When Li4Ta3NbO12 (space group Im-3m) is calculated with DFT (r2SCAN) (remark: doubtful), the me* is 0.43 m_e. When A15 Cr3Si ((001) biaxial strain, ε = -2.4%) is calculated with DFT (r2SCAN) (remark: without LO-TO splitting), the highest optical phonon frequency at Γ is 473 cm-1. When orthorhombic CsZnAgSe2 (space group Cmme, no. 67) is calculated with N12, the me* is 0.25 m_e. When Ta2Ti5 (space group I4/mmm) is calculated with DFT (PBEsol), the ΔEf is 0.08 eV atom⁻¹. When tetragonal Rh2PtAl3 (space group P4/mmm, no. 123) is calculated with hybrid DFT (HSE06), the density of states within about 0.2 eV of the Fermi energy is 0.325 states/eV per atom. We ran HISS on LaRhF6 (space group R-3) and found that its calculated minimum direct energy gap is 5.882 eV. We ran PET-OMAD-S (machine-learned potential) on orthorhombic Ti2WAu (space group Ama2, no. 40) and found that its lowest zone-center optical phonon frequency (negative if imaginary) is 77.99 cm-1. When Cd2HgSTe2 (space group Imm2) is calculated with LAK, the me* is 0.07 m_e.